DFT results

| crystal | symmetry | functional | result | measured |
|---|---|---|---|---|
| Lu3InSe6 | Pm | r²SCAN+rVV10 | density 7.61 g/cm³; cohesive energy 4.95 eV/atom | - |
| cubic perovskite BaBiO3 | - | DFT-PBE | density 7.62 g/cm³; energy above competing phases 31 meV/atom; cohesive energy 4.53 eV/atom; states at Fermi level 0.18 per eV per atom | BaBiO3 (orthorhombic): density = 7.88 g/cm³ |
| Hf3Ir3Ge2 | Cmcm | DFT (r2SCAN) | density 14.92 g/cm³; energy above competing phases 144 meV/atom; cohesive energy 6.82 eV/atom; states at Fermi level 0.56 per eV per atom | - |
| U2BC2 | I4/mmm | DFT (r2SCAN) | density 12.92 g/cm³; cohesive energy 6.89 eV/atom; states at Fermi level 0.671 per eV per atom | - |